First-principles data

HfAg2RbCsSe4 (P2), substitutional Bi impurity at the Hf site (BiHf), substitution level 1/4; MS0; calculated maximum gap around the Fermi energy: 1.715 eV; calculated E_gap (HOMO-LUMO): 0.310 eV
Mg6SiO8 (Fm-3m), neutral Si-on-Mg antisite defect (SiMg), 60 atoms per supercell, pure elements as reference; r2SCAN (remark: doubtful); ΔEf: 6.46 eV
SnNb8(100) (I4/mmm), 9.8-Å-thick slab; MS-B86bl; electronic DOS in a window of about ±0.2 eV centered on the Fermi energy: 1.183 states/eV per atom
Zn4Ca5Ge, (110) surface slab, ca. 10 Å thick, in the ordered crystal's own setting, outermost Ca sites occupied by Li; rev-vdW-DF2; electronic DOS in a window of about ±0.2 eV centered on the Fermi energy: 0.488 states/eV per atom